Task: estimate the DD-PBE0 on HSE06 geometries result for the complex formed by a substitutional Ge impurity at the Al site and an Al vacancy defect in alpha-Al2O3 (R-3c) (charge -1, spin 1/2, about C1 symmetry, nucleus: Al with 6 O at 1.83 to 1.96 Å, 1.87 Å from the atom with the most spin) (remark: the isotropic part lacks core polarization).
Answer: isotropic ²⁷Al HFCC -24.7 MHz and ²⁷Al dipolar hyperfine coupling b (A∥ = a_iso + 2b) 1.31 MHz